Computed values

Calculations on Cu2CrSe4 (Ama2) with rev-vdW-DF2 yield a formation enthalpy of -0.11 eV per atom.

With DFT-PBEsol, we obtain for InGa4N3Bi2 (R3m) a formation enthalpy of -0.06 eV per atom.

With PET-OMat-S (machine-learned potential), we obtain for SiGe7P16 (R-3) a formation enthalpy of 0.04 eV per atom.

Calculations on Ga6BN2As5 (Cm) with mBEEF (remark: doubtful: it includes the strain energy of another functional's geometry) yield a formation enthalpy of -0.20 eV per atom.

With DFT (LDA), we obtain for BeHgGe2N4 (C222) (remark: doubtful: it includes the strain energy of another functional's geometry) a formation enthalpy of 0.52 eV per atom.

With AM05, we obtain for Sr2Se3 (P-1) a formation enthalpy of -1.54 eV per atom.

Calculations on AuHg2GaTe4 (I-42m) with DFT-PBEsol yield a formation enthalpy of -0.16 eV per atom.

With optB86b-vdW, we obtain for PtPdCdIn (Pmmm) (remark: doubtful: it includes the strain energy of another functional's geometry) a formation enthalpy of -0.42 eV per atom.

Calculations on HfCu4Cd (F-43m) with DFT-PBEsol yield a formation enthalpy of -0.17 eV per atom.

Calculations on CrP2 (P-6m2) with SCAN yield a formation enthalpy of -0.29 eV per atom.

With GAM, we obtain for Cu4AgGa (Cmmm) a formation enthalpy of -0.06 eV per atom.

Calculations on MoRh4Cu (I422) with DFT (LDA) (remark: doubtful: it includes the strain energy of another functional's geometry) yield a formation enthalpy of 0.22 eV per atom.

With DFT-PBEsol, we obtain for Sc3FeS6 (R-3) (ferromagnetic) a formation enthalpy of -1.48 eV per atom.

Calculations on SrAg4Ge3 (P4/mmm) with DFT-HSE06 yield a formation enthalpy of -0.12 eV per atom.

With PET-OMat-S (machine-learned potential), we obtain for Ni6CuAgIn4 (I4/mmm) a formation enthalpy of -0.01 eV per atom.

With DFT-r2SCAN, we obtain for Mg2CrTaN4 (P2/m) (remark: doubtful: it includes the strain energy of another functional's geometry) a formation enthalpy of -1.23 eV per atom.

With AM05, we obtain for Hf2Zr2RuRh3 (P1) (remark: doubtful: it includes the strain energy of another functional's geometry) a formation enthalpy of -0.75 eV per atom.

Calculations on AgSeO2F (P21/m) with DFT-PBEsol yield a formation enthalpy of -0.78 eV per atom.

Calculations on In3Ga4BSb8 (P3m1) with DFT-r2SCAN yield a formation enthalpy of -0.04 eV per atom.

With DFT-HSE06, we obtain for Cu2ScInO4 (R-3m) a formation enthalpy of -1.88 eV per atom.

Calculations on TiMoPtSi3 (Amm2) with DFT-PBEsol yield a formation enthalpy of -0.48 eV per atom.

Calculations on ZrW2AlC4 (C2/m) with LAK (remark: doubtful: it includes the strain energy of another functional's geometry) yield a formation enthalpy of -0.10 eV per atom.

Calculations on LiAg2PCl6 (R3) with DFT-PBEsol yield a formation enthalpy of -0.80 eV per atom.

Calculations on HfTi2Zn2Al2 (C2/m) with DFT-PBEsol yield a formation enthalpy of -0.32 eV per atom.